BaZn2Bi2 in I4/mmm, neutral Ba interstitial, 25-atom cell, from the pure elements | AM05 (remark: doubtful: it includes the strain energy of another functional's geometry) | ΔEf 1.65 eV
Ti-Hf-In compound Ti12Hf3In in Imm2, No. 44 | DFT (PBEsol) | DOS within ~0.4 eV of EF 1.245 states/eV per atom | ΔE_mix vs. P63/mmc Ti3In and P63/mmc Ti3Hf 21.34 meV/atom
BeP2 in P21/c, (001) surface, 6.9 Å film | rSCAN | conduction band minimum below the vacuum level 3.82 eV
Mg-Zn-Ga compound MgZn6Ga2 in Immm, No. 71, (010) surface, film thickness 11.1 Å | hybrid DFT (HSE06) | theoretical band gap 0.00 eV
tin sesquiselenide in R-3m, No. 166, sheet, 2L | r2SCAN+D3(BJ) | cleavage energy 0.35 J/m2
SmNi2B2C in I4/mmm, No. 139, (100) surface, film thickness 5.4 Å | SevenNet-0 (machine-learned potential) | γ_surf 1.58 J/m2
Ta-Cu-Au-Al compound Ta8CuAuAl2 in P422, No. 89 | DFT (PBEsol) | DOS within ~0.4 eV of EF 0.695 states/eV per atom
ordered Ga0.5Al0.5Te in P-6m2, No. 187, substitutional Si on the Ga site (Si_Ga), 1 of 8 replaced | DFT (LDA) | theoretical gap between the highest occupied and lowest unoccupied levels 0.000 eV
Ge2SbTe4 in P-1, Se substituting for Te (5-fold site), 1 in 20 | DFT (PBEsol) | energy of substitution -0.17 eV
Ir3B2 (iridium boride) in Fdd2, No. 43, neutral Ir on the B site (Ir_B), 30 atoms/cell | hybrid DFT (HSE06) | DOS within ~0.4 eV of EF 0.353 states/eV per atom
NaScS2 in R-3m, (11-20) surface, 5.6 Å film | DFT (PBEsol) | ionisation energy 4.74 eV
delafossite AgInO2 in R-3m, V substituting for In, 1 in 7 | DFT (r2SCAN) | total spin magnetic moment of the cell 1.948 μ_B | largest single-site spin moment (m_max) 1.609 μ_B
Co3Ni in R-3m, (11-20) surface, 6.1 Å film | r2SCAN+rVV10 | total magnetic moment per atom 1.60 μB/atom
AuBiOSe in P21, No. 4, substitutional N on the O site (N_O) (site 1 of 2), 1 of 8 replaced | DFT (PBEsol) | unit cell dimension a 5.629 Å | cell length b 5.686 Å | c-axis length 10.49 Å | doped-site bond distance d_avg, averaged over the 8 nearest neighbours 2.572 Å | atomic volume change ΔΩ/Ω0 0.872 %
FrRbO4 (francium rubidium oxide) in C2/m, No. 12, substitutional Cl on the O site (Cl_O) (site 1 of 2), 1 of 16 replaced | DFT (r2SCAN) | unit cell dimension a 8.118 Å | cell length b 4.356 Å | c-axis length 8.593 Å | average distance from the dopant site to its nearest neighbor 1.654 Å | atomic volume change ΔΩ/Ω0 4.677 %
LiBa3Ta2O9 (lithium barium tantalum oxide) in P-3m1, No. 164, neutral B interstitial (B_i), 30 atoms/cell | DFT (PBEsol) | DOS within ~0.4 eV of EF 0.140 states/eV per atom
Nb-Fe-Co-Al compound Nb3Fe7CoAl in P3m1, No. 156, neutral Fe monovacancy (V_Fe) (next to 1 Co and 5 Fe), 36 atoms/cell | r2SCAN+rVV10 (remark: not the ground state) | DOS within ~0.4 eV of EF 0.802 states/eV per atom | spin polarization near the Fermi level 13.06 % | total spin magnetic moment of the cell 45.88 μ_B | largest single-site spin moment (m_max) 2.615 μ_B
Ca-Cu-Ga compound Ca2Cu2Ga in Immm, No. 71 | DFT (r2SCAN) | formation energy per atom -0.30 eV per atom
Ta-Ni-Ga compound TaNi6Ga in P4/mmm, No. 123 | SevenNet-0 (machine-learned potential) | volume per atom 11.8 Å^3/atom
Ta-Fe-Ni compound Ta2Fe3Ni in R-3m, No. 166, substitutional Mo on the Ta site (Mo_Ta), 1 of 8 replaced | hybrid DFT (HSE06) | DOS within ~0.4 eV of EF 0.445 states/eV per atom | spin polarization near the Fermi level 27.73 % | total spin magnetic moment of the cell 46.59 μ_B | largest single-site spin moment (m_max) 3.378 μ_B
Ga2Te2S3 in C2/m, No. 12 | rev-vdW-DF2 | formation energy per atom -0.37 eV per atom
Pt-Ni compound PtNi5 in P4/mmm, No. 123, (110) surface, film thickness 10.9 Å | DFT (r2SCAN) | total magnetic moment per atom 0.70 μB/atom
HfMoCr4 in F-43m, neutral Hf vacancy, 24-atom cell | vdW-DF | DOS within ~0.4 eV of EF 0.863 states/eV per atom
Au-Cu-Bi compound Au5CuBi in P4/mmm, No. 123, substitutional Ge on the Bi site (Ge_Bi), 1 of 4 replaced | DFT (r2SCAN) | DOS within ~0.4 eV of EF 0.334 states/eV per atom